Calculated properties

crystal & case & method & remark & isotropic ¹¹B hyperfine coupling a [MHz] & axial ¹¹B hyperfine coupling b (A∥ = a + 2b) [MHz] & quadrupole coupling eQVzz/h of ¹¹B [MHz] & net spin on the atom (in its Voronoi cell) [electrons] \\
\hline
zinc-blende BN & S-vacancy pair (S_N–V_N), charge +1, spin 1/2, about Cs symmetry, nucleus: B with 3 N at 1.50 to 1.55 Å, with the most spin, mean of 2 alike & DD-PBE0 on HSE06 geometries & a lower, rearranged state exists & 97.9 & 16.9 & 1.76 & 0.248 \\